1. OH-terminated amorphous SiO2 (4.1 OH nm⁻²), reaction [C2H3O2]* + Hf(MeCp)2Me(OMe) → Me* + [C2H3O2]Hf(MeCp)2(OMe) (Hf(MeCp)2Me(OMe) = methoxo(methyl)bis(methylcyclopentadienyl)hafnium) at a full inhibitor layer of acetic acid (bound by AcOH + OH* → C2H3O2* + H2O; 3.4 per nm²), 1.45 nm² cell, gas at 10 Pa: transition-state theory on HSE06-D3(BJ)//r2SCAN+rVV10 (remark: not checked against measurements; an unconfirmed saddle; one patch of a glass that a learned potential made; the separated products may be too high; the slab has a lower form; with estimated vibrations) log10 of net reaction events per site per second at 150 °C, disregarding competing reactions -17.4, log10 of net reaction events per site per second at 250 °C, disregarding competing reactions -14.7, log10 of net reaction events per site per second at 350 °C, disregarding competing reactions -12.9